Simulation summary

| crystal | symmetry | theory | result |
|---|---|---|---|
| Na5Hg3 intermetallic | Cmmm | GGA-PBE | theoretical density 5.34 g cm⁻³; decomposition energy ΔEd (compound minus competing phases) 15 meV/atom; E_coh 0.94 eV/atom; N(EF) 0.43 per eV per atom |
| ReTeS | F-43m | r2SCAN meta-GGA | total magnetic moment per atom 0.00 μ_B/atom |
| manganese vanadium oxide Mn2V3O8 | C2/m | r2SCAN meta-GGA | E_f -2.43 eV/atom |
| cesium lithium aluminum fluoride Cs2LiAlF6 | P-3m1 | r2SCAN meta-GGA | E_f -3.46 eV/atom |